Simulation summary

Formula  Symmetry  System  measured  Method  Remark  Result
alpha-Ta  -  +2.4% axial strain in the [111] direction  unstrained Ta (Im-3m): density = 16.6 g/cm³ (bulk); unstrained Ta (cubic, Im-3m): a = 3.3 Å  r²SCAN  -  unit cell dimension a 3.317 Å; density 16.48 g/cm^3; nearest-neighbor distance averaged over all atoms 2.852 Å; distance from tantalum to the closest atom in its first coordination shell 2.852 Å; maximum first-shell Ta–neighbour separation r_max 2.933 Å; ⟨ε⊥⟩ -0.789 %
Al7As5Sb2  R3m, rhombohedral  -  -  PET-OMat-S (machine-learned potential)  -  average volume per atom 25.4 A^3/atom
pyrochlore Hf2La2O7  -  -  density = 7.84 g/cm³ (pyrochlore), a = 10.77 Å (pyrochlore)  r²SCAN  -  density 7.932 g/cm^3; nearest-neighbor distance averaged over all atoms 2.156 Å; unit cell dimension a 10.77 Å; La-site bond length averaged over the 8 nearest neighbours 2.565 Å
Zn2SnGeP4  I-4  +1.2% shear strain between [100] and [001]  -  PET-OMat-S+D3(BJ) (machine-learned potential)  -  ΔE vs. the undeformed cell 0.604 meV atom⁻¹; shear stress τ 0.743 GPa
AuCs2F6K  Fm-3m, cubic  -  -  LDA  doubtful: a missing or small moment may come from starting with too little spin, or none  average DOS within approximately ±0.2 eV of the Fermi level 0.986 states/eV per atom
AlInSe4Sr  P4/nbm, tetragonal  -  -  r²SCAN  -  average volume per atom 29.0 A^3/atom
VMn3In2C2  P3m1  -  -  optPBE-vdW  -  average volume per atom 13.2 A^3/atom
KAuCl2  C2/m  -  -  HLE16  -  relative permittivity εr (electronic contribution, averaged over directions) 1.998; static refractive index n(0) averaged over directions 1.414